Formula, Space group, Functional, Result
Ba₃SrSb₂O₉, P3̄m1, r²SCAN, bulk modulus B 114 GPa
Sr₃Al₂Ge₂, C2/m, r²SCAN, "Drude plasma frequency 2.75 eV; vF,rms 4.80 ×10⁵ m/s; resistivity–mean free path product (ρλ) 32.1 ×10⁻¹⁶ Ω m²; ωp,min 1.81 eV; largest intraband plasma frequency 3.32 eV; figure of merit ρλ along the optimal transport axis 23.6 ×10⁻¹⁶ Ω m²"